GGA-PBEsol gives tetragonal MgMnNi4Au2N2 in I4/mmm, No. 139 (remark: not the ground state) an energy of mixing from MgNi2AuN and MnNi2AuN in the P4/mmm structure of -33.07 meV/atom, a Poisson's ratio (Hill average) of 0.334, a longitudinal speed of sound in a polycrystal of 5.237 km/s, a transverse speed of sound in a polycrystal of 2.618 km/s and an elastic Debye temperature of 387.4 K.